ωB97M-V//ωB97X-D3(BJ) run on dissociative ionization of gaseous HfF3Cl into HfF3 + Cl⁺ + 2 e⁻ by electron impact (remark: not checked against measurements) finished: thermodynamic threshold energy at 0 K = 18.32 eV
r2SCAN-D4//ωB97X-D3(BJ) run on gas-phase dissociative ionization e⁻ + Ir(hfac)(C2H4)2 → Ir(hfac)(C2H4) + C2H4⁺ + 2 e⁻, hfac: hexafluoroacetylacetonato (remark: not checked against measurements) finished: thermodynamic threshold energy at 0 K = 12.64 eV
CCSD(T)//ωB97X-D3(BJ) run on dissociative ionization of gaseous CHBr into CH + Br⁺ + 2 e⁻ by electron impact (remark: a ground state's spin is unsure; spin-contaminated) finished: thermodynamic threshold energy at 0 K = 14.94 eV
r2SCAN-D4//ωB97X-D3(BJ) run on the gas-phase dissociative ionization e⁻ + SiCl4(PMe3) → SiCl3(PMe3) + Cl⁺ + 2 e⁻ (remark: not checked against measurements) finished: thermodynamic threshold energy at 0 K = 17.06 eV
PBE0-D3(BJ)//ωB97X-D3(BJ) run on gas-phase dissociative electron attachment e⁻ + GaMe(PH3) → Ga(PH3)⁻ + CH3 (remark: not checked against measurements) finished: thermodynamic threshold energy at 0 K = 2.03 eV
B2GP-PLYP-D3(BJ)//ωB97X-D3(BJ) run on gas-phase ion-pair formation e⁻ + MoCpBr2 → MoCpBr⁺ + Br⁻ + e⁻ (remark: not checked against measurements) finished: thermodynamic threshold energy at 0 K = 6.60 eV
ωB97M-V//ωB97X-D3(BJ) run on gas-phase dissociative ionization e⁻ + HfCl3(acac) → HfCl2(acac)⁺ + Cl + 2 e⁻, acac: acetylacetonato (remark: not checked against measurements) finished: thermodynamic threshold energy at 0 K = 10.43 eV
r2SCAN-D4//ωB97X-D3(BJ) run on the gas-phase ion-pair formation e⁻ + GeMe2(vinyl) → GeMe(vinyl)⁺ + CH3⁻ + e⁻ (remark: not checked against measurements) finished: thermodynamic threshold energy at 0 K = 9.84 eV
ωB97M-V//ωB97X-D3(BJ) run on gas-phase dissociative electron attachment e⁻ + Rh(thd) → Rh + thd⁻, thd: 2,2,6,6-tetramethyl-3,5-heptanedionato (remark: not checked against measurements; a ground state's spin is unsure; spin-contaminated; an atom's spin-orbit lowering may be too small) finished: thermodynamic threshold energy at 0 K = 0.72 eV
r2SCAN-D4//ωB97X-D3(BJ) run on gas-phase dissociative electron attachment e⁻ + MeSO3H → SO2(OH)⁻ + CH3, parent molecule: methanesulfonic acid (remark: not checked against measurements) finished: thermodynamic threshold energy at 0 K = -0.03 eV
B2GP-PLYP-D3(BJ)//ωB97X-D3(BJ) run on gas-phase dissociative ionization e⁻ + Si(NH2)(NMe2)3 → Si(NMe2)3 + NH2⁺ + 2 e⁻ (remark: not checked against measurements) finished: thermodynamic threshold energy at 0 K = 15.76 eV
B2GP-PLYP-D3(BJ)//ωB97X-D3(BJ) run on gas-phase dissociative ionization e⁻ + PhOMe → Ph⁺ + OCH3 + 2 e⁻, parent molecule: anisole (remark: this method's mean absolute error is over its lab check's limit) finished: thermodynamic threshold energy at 0 K = 12.46 eV
PBE0-D3(BJ)//ωB97X-D3(BJ) run on dissociative attachment process e + MoF5(NH2) → F + MoF4(NH2)⁻ in the gas phase (remark: not checked against measurements) finished: thermodynamic threshold energy at 0 K = 0.69 eV
ωB97M-V//ωB97X-D3(BJ) run on gas-phase dissociative electron attachment e⁻ + AlMeCl2 → AlMeCl + Cl⁻ (remark: not checked against measurements) finished: thermodynamic threshold energy at 0 K = 1.59 eV
CCSD(T)//ωB97X-D3(BJ) run on the gas-phase dissociative electron attachment e⁻ + WF2(OH) → WF2⁻ + OH (remark: not checked against measurements; a ground state's spin is unsure) finished: thermodynamic threshold energy at 0 K = 3.22 eV
CCSD(T)//ωB97X-D3(BJ) run on gas-phase ion-pair formation e⁻ + Si(OH)2(OEt) → Si(OH)2⁺ + OEt⁻ + e⁻ (remark: not checked against measurements) finished: thermodynamic threshold energy at 0 K = 10.34 eV
CCSD(T)//ωB97X-D3(BJ) run on gas-phase dissociative ionization e⁻ + GaH3(thf) → GaH2(thf) + H⁺ + 2 e⁻, thf: tetrahydrofuran (remark: not checked against measurements) finished: thermodynamic threshold energy at 0 K = 17.17 eV
CCSD(T)//ωB97X-D3(BJ) run on PO + F⁻ channel of DEA to gaseous POF (remark: not checked against measurements) finished: thermodynamic threshold energy at 0 K = 2.24 eV
PBE0-D3(BJ)//ωB97X-D3(BJ) run on gas-phase dissociative ionization e⁻ + GeCl2(NMe3) → GeCl(NMe3) + Cl⁺ + 2 e⁻ (remark: not checked against measurements) finished: thermodynamic threshold energy at 0 K = 17.11 eV
CCSD(T)//ωB97X-D3(BJ) run on gas-phase ion-pair formation e⁻ + TaMeCl3 → TaCl3⁺ + CH3⁻ + e⁻ (remark: not checked against measurements) finished: thermodynamic threshold energy at 0 K = 10.29 eV
ωB97M-V//ωB97X-D3(BJ) run on the gas-phase ion-pair formation e⁻ + HfCl3(Me-amd) → HfCl3⁺ + Me-amd⁻ + e⁻, Me-amd: N,N'-dimethylacetamidinato (remark: not checked against measurements) finished: thermodynamic threshold energy at 0 K = 11.30 eV
B2GP-PLYP-D3(BJ)//ωB97X-D3(BJ) run on dissociative electron capture by As(SH) to form As + SH⁻ in the gas phase (remark: not checked against measurements) finished: thermodynamic threshold energy at 0 K = 0.26 eV
B2GP-PLYP-D3(BJ)//ωB97X-D3(BJ) run on dissociative attachment process e + PH2 → H + PH⁻ in the gas phase (remark: not checked against measurements) finished: thermodynamic threshold energy at 0 K = 2.29 eV
PBE0-D3(BJ)//ωB97X-D3(BJ) run on polar dissociation of an isolated As(NH2)2 molecule to As(NH2)⁺ and NH2⁻ by electron impact (remark: not checked against measurements) finished: thermodynamic threshold energy at 0 K = 9.81 eV